Simulation summary

We ran HSE06 + transition-state theory with r2SCAN prefactors on hydrogen interstitial defect in amorphous In-Hf-Zn oxide of metal composition In:Hf:Zn = 3:1:2 (145-atom model no. 5) (remark: a learned potential made the glass; the activation energy is too high, to judge by measurements on In-Ga-Zn oxides) and found that its Ea of defect diffusion in charge state +1, 100–400 °C is 1.22 eV and its base-10 logarithm of the diffusivity prefactor D0 in cm²/s in the +1 charge state, 100–400 °C is -1.9.
When hydrogen interstitial defect in amorphous In-Ga-Mg oxide of metal composition In:Ga:Mg = 1:1:1 (154-atom model no. 1) is calculated with DD-PBE0 + transition-state theory with r2SCAN prefactors (remark: a learned potential made the glass; the activation energy is too high, to judge by measurements on In-Ga-Zn oxides; corrected for the glass's own relaxation), the Ea of defect diffusion in charge state +1, 100–400 °C is 1.43 eV and the base-10 logarithm of the diffusivity prefactor D0 in cm²/s in the +1 charge state, 100–400 °C is -0.4.
When interstitial H in amorphous In-Ga-Zn oxide (In:Ga:Zn = 4:1:1) (174-atom sample no. 7) is calculated with HSE06 + transition-state theory with r2SCAN prefactors (remark: a learned potential made the glass; the activation energy is too high, to judge by measurements; corrected for the glass's own relaxation), the Ea of defect diffusion in charge state +1, 100–400 °C is 0.90 eV and the base-10 logarithm of the diffusivity prefactor D0 in cm²/s in the +1 charge state, 100–400 °C is -1.9.
When H_i in a-InGaSnZnO (In:Ga:Sn:Zn = 2:1:1:2) (145-atom model no. 3) is calculated with HISS + transition-state theory with r2SCAN prefactors (remark: a learned potential made the glass; the activation energy is too high, to judge by measurements on In-Ga-Zn oxides), the Ea of defect diffusion in charge state +1, 100–400 °C is 1.06 eV and the base-10 logarithm of the diffusivity prefactor D0 in cm²/s in the +1 charge state, 100–400 °C is -1.6.
When H_i in amorphous In2O3 (180-atom model no. 7) is calculated with HSE06 + transition-state theory with r2SCAN prefactors (remark: a learned potential made the glass; the activation energy is too high, to judge by measurements), the Ea of defect diffusion in charge state +1, 100–400 °C is 1.09 eV and the base-10 logarithm of the diffusivity prefactor D0 in cm²/s in the +1 charge state, 100–400 °C is -2.3.
When interstitial H in amorphous In-Hf oxide (In:Hf = 5:1) (155-atom sample no. 1) is calculated with HSE06 (relaxed in HSE06) + transition-state theory with r2SCAN prefactors (remark: a learned potential made the glass; the activation energy is too high, to judge by measurements on In-Ga-Zn oxides), the Ea of defect diffusion in charge state +1, 100–400 °C is 1.27 eV and the base-10 logarithm of the diffusivity prefactor D0 in cm²/s in the +1 charge state, 100–400 °C is -1.3.
We ran r2SCAN + transition-state theory on interstitial H in amorphous In-Si oxide (In:Si = 14:1) (152-atom sample no. 3) (remark: a learned potential made the glass; the activation energy is too high, to judge by measurements on In-Ga-Zn oxides) and found that its Ea of defect diffusion in charge state +1, 100–400 °C is 1.31 eV and its base-10 logarithm of the diffusivity prefactor D0 in cm²/s in the +1 charge state, 100–400 °C is -1.1.
When oxygen vacancy (V_O) in amorphous indium gallium zinc oxide with In:Ga:Zn = 2:3:1 (174-atom model no. 4) is calculated with HISS + transition-state theory with r2SCAN prefactors (remark: a learned potential made the glass; not checked against measurements; corrected for the glass's own relaxation), the Ea of defect diffusion in charge state +2, 100–400 °C is 1.33 eV and the base-10 logarithm of the diffusivity prefactor D0 in cm²/s in the +2 charge state, 100–400 °C is -1.1.
We ran HSE06 + transition-state theory with r2SCAN prefactors on hydrogen interstitial defect in amorphous In-Si-Zn oxide of metal composition In:Si:Zn = 3:1:2 (145-atom model no. 4) (remark: a learned potential made the glass; the activation energy is too high, to judge by measurements on In-Ga-Zn oxides) and found that its Ea of defect diffusion in charge state +1, 100–400 °C is 1.13 eV and its base-10 logarithm of the diffusivity prefactor D0 in cm²/s in the +1 charge state, 100–400 °C is -1.4.
We ran HISS + transition-state theory with r2SCAN prefactors on hydrogen interstitial defect in a-In-Mg-O, In/Mg = 5/1 (145-atom model no. 1) (remark: a learned potential made the glass; the activation energy is too high, to judge by measurements on In-Ga-Zn oxides) and found that its Ea of defect diffusion in charge state +1, 100–400 °C is 1.35 eV and its base-10 logarithm of the diffusivity prefactor D0 in cm²/s in the +1 charge state, 100–400 °C is -1.7.
When hydrogen interstitial defect in a-In-Sn-O, In/Sn = 5/1 (155-atom model no. 5) is calculated with DD-PBE0 + transition-state theory with r2SCAN prefactors (remark: a learned potential made the glass; the activation energy is too high, to judge by measurements on In-Ga-Zn oxides), the Ea of defect diffusion in charge state +1, 100–400 °C is 1.21 eV and the base-10 logarithm of the diffusivity prefactor D0 in cm²/s in the +1 charge state, 100–400 °C is -2.3.
When interstitial H in amorphous In-W oxide (In:W = 14:1) (mean over samples) is calculated with HSE06 (relaxed in HSE06) + transition-state theory with r2SCAN prefactors (remark: a learned potential made the glass; the activation energy is too high, to judge by measurements on In-Ga-Zn oxides), the Ea of defect diffusion in charge state +1, 100–400 °C is 1.22 eV.
When hydrogen interstitial defect in a-In-Si-O, In/Si = 5/1 (sample-averaged) is calculated with r2SCAN + transition-state theory (remark: a learned potential made the glass; the activation energy is too high, to judge by measurements on In-Ga-Zn oxides), the Ea of defect diffusion in charge state +1, 100–400 °C is 1.30 eV.
When oxygen vacancy in amorphous gallium–zinc oxide (Ga:Zn atomic ratio 5:1) (174-atom model no. 5) is calculated with HSE06 + transition-state theory with r2SCAN prefactors (remark: a learned potential made the glass; not checked against measurements; corrected for the glass's own relaxation), the Ea of defect diffusion in charge state +2, 100–400 °C is 1.34 eV and the base-10 logarithm of the diffusivity prefactor D0 in cm²/s in the +2 charge state, 100–400 °C is -2.1.